{"formula": "disordered RuO2/Ru(0001) with 3.8 OH nm⁻², a stand-in for ruthenium's native oxide", "case": "reaction O-H* + Mo(NtBu)2(NMe2)2 → O-Mo(NtBu)(NHtBu)(NMe2)2* (Mo(NtBu)2(NMe2)2 = bis(tert-butylimido)bis(dimethylamido)molybdenum), slab cell with a surface area of 1.57 nm²", "xc": "r2SCAN+rVV10", "remark": "a structure isn't fully relaxed; its electronic state is in doubt; one patch of a glass that a learned potential made", "dTS(H–N) of the bond formed in the reaction [Å]": 1.24, "dTS(Mo–O) of the bond formed in the reaction [Å]": 2.07, "dTS(O–H) of the bond cleaved in the reaction [Å]": 1.24, "TS imaginary frequency (lower bound) [1/cm]": 975}
{"formula": "amorphous SiO2 after drying, with exposed, strained Si and a free OH coverage of 1.4 per nm²", "case": "reaction C6H6N* + H2 → aniline + H* at a full inhibitor layer of aniline (bound by aniline → C6H6N* + H*; 1.4 per nm²), slab cell with a surface area of 1.45 nm²", "xc": "r2SCAN+rVV10", "remark": "one patch of a glass that a learned potential made; the slab has a lower form", "dTS(H–N) of the bond formed in the reaction [Å]": 1.24, "dTS(H–Si) of the bond formed in the reaction [Å]": 1.84, "H-H distance at the transition state, for a bond that the reaction breaks [Å]": 1.12, "dTS(N–Si) of the bond cleaved in the reaction [Å]": 1.84, "TS imaginary frequency (lower bound) [1/cm]": 1378, "zero-point energy correction to the transition-state energy relative to the separated reactants [eV]": 0.10}
{"formula": "amorphous WO3 with 4.1 OH per nm² (a model of tungsten's native oxide), carrying the product of O-H* + Mo(NtBu)2(NMe2)2 → O-Mo(NtBu)2(NMe2)* + HNMe2", "case": "reaction Mo(NtBu)2(NMe2)* + H2 → MoH(NtBu)2* + HNMe2, 1.46 nm² cell", "xc": "r2SCAN+rVV10", "remark": "one patch of a glass that a learned potential made; the precursor's own reaction is doubtful", "dTS(H–N) of the bond formed in the reaction [Å]": 1.49, "dTS(Mo–H) of the bond formed in the reaction [Å]": 1.88, "H-H distance at the transition state, for a bond that the reaction breaks [Å]": 0.96, "dTS(Mo–N) of the bond cleaved in the reaction [Å]": 2.09, "TS imaginary frequency (lower bound) [1/cm]": 1176, "zero-point energy correction to the transition-state energy relative to the separated reactants [eV]": 0.12}
{"formula": "bare (100) face of TiN", "case": "reaction SiMe2(nOct)(NMe2) → C12H28NSi* + H* (by C-H scission, with the H going to the surface's N; SiMe2(nOct)(NMe2) = (dimethylamino)dimethyl(octyl)silane), slab cell with a surface area of 1.78 nm²", "xc": "r2SCAN+rVV10", "remark": "crowded by its periodic images", "dTS(H–N) of the bond formed in the reaction [Å]": 1.21, "dTS(C–H) of the bond cleaved in the reaction [Å]": 1.58, "TS imaginary frequency (lower bound) [1/cm]": 882}